formula	system	theory	remark	¹⁷⁷Hf isotropic hyperfine parameter a_iso [MHz]	axial part (A∥ − A_iso)/2 of the ¹⁷⁷Hf hyperfine tensor [MHz]
ferroelectric orthorhombic HfO₂	hafnium-site tungsten (W(Hf)), charge -1, spin 3/2, about C1 symmetry, nucleus: Hf with 7 O at 2.04 to 2.23 Å, 3.41 Å from the atom with the most spin	DD-PBE0 on HSE06 geometries	hardly checked against measurements for such a metal; the electron may be partly the host's own; the isotropic part lacks core polarization	4.27	0.19